Simulation summary

* (102)-oriented BaSrCaH$_4$Cl$_2$ surface (#129): r2SCAN surface energy 0.44 J/m²
* Pd$_3$Zn$_{23}$ (#174): r2SCAN bulk modulus 109 GPa
* KSr$_2$NF$_2$ (#164): r2SCAN shear modulus 31 GPa, Young's modulus 77 GPa
* CuAl$_2$SnSiAs$_5$ (#8): HSE06 calculated band gap 0.00 eV
* GeSeS (P21/c): r2SCAN+D4 formation energy -0.34 eV per atom
* B4AsP3 (I-42m): r2SCAN calculated band gap 1.37 eV
* Cs$_2$PdSi$_5$Se$_4$S$_8$ (#140): r2SCAN calculated band gap 2.12 eV
* Pb$_5$V$_3$O$_{12}$F (#2), spin polarization neglected: r2SCAN+U density 6.94 g/cm³
* Ni$_{13}$In$_9$ (#164): r2SCAN magnetic moment 0.00 μB per atom
* HfGe (#62): r2SCAN formation energy -0.69 eV per atom
* Li$_6$Ba$_8$Ca$_2$NF$_{23}$ (#139): HSE06 calculated band gap 3.52 eV
* Ba$_2$Cd$_3$O$_5$ (#12): r2SCAN calculated band gap 1.03 eV
* Ni$_2$SnSb (#59): r2SCAN+rVV10 bulk modulus 133 GPa
* BaSc$_6$Ge$_2$N$_4$ (#123): r2SCAN formation energy -1.50 eV per atom
* (0001)-oriented SnTa$_3$S$_6$ surface (#193): r2SCAN surface energy 0.17 J/m²
* tetragonal HfO$_2$: r2SCAN bulk modulus 201 GPa; vs experiment: HfO2 (PbCl2 type, Pnma): bulk modulus = 340 GPa
* AlOI (#29): HSE06+D3 volume 21.9 Å³ per atom
* LiCuTe (#216): DD-r2SCANH with spin-orbit coupling excess of the least direct gap over the band gap by DD-r2SCANH 0.22 eV
* ScInSe$_3$ (#36): HSE06 calculated band gap 1.27 eV
* MgZnTeSe (P3m1): HSE06 formation energy -1.01 eV per atom
* Zn3TeO4F4 (P2/c): r2SCAN+rVV10 formation energy -1.97 eV per atom
* Mn$_6$Ge (#11): r2SCAN formation energy -0.06 eV per atom
* Mg$_{31}$BeSe$_{31}$S (#8): HSEsol calculated band gap 3.57 eV
* LiZn6NbMo16O56 (P1): r2SCAN (remark: the magnetic order is undecided) magnetic moment 0.03 μB per atom
* Mo$_{17}$FeSi$_{36}$ (#123): r2SCAN density 6.24 g/cm³, energy above competing phases 22 meV/atom, cohesive energy 5.41 eV/atom, states at Fermi level 0.07 per eV per atom
* Sr$_2$BiI (#166): r2SCAN+rVV10 magnetic moment 0.00 μB per atom
* NiIr$_3$Zn$_4$ (#229): r2SCAN volume 13.2 Å³ per atom
* PbNd3Sb4Se4S8 (P1), (100) surface: r2SCAN+rVV10 surface energy 0.41 J/m²
* FeNi3 (Pmmn): r2SCAN bulk modulus 210 GPa
* Fe2MnGe (P21/m): r2SCAN volume 12.8 Å³ per atom
* Ac3Pb4 (Cmcm): r2SCAN+rVV10 density 10.08 g/cm³, energy above competing phases -17 meV/atom, cohesive energy 4.14 eV/atom, states at Fermi level 0.39 per eV per atom
* KNaBi2Se4 (P2/m): r2SCAN+rVV10 shear modulus 23 GPa, Young's modulus 58 GPa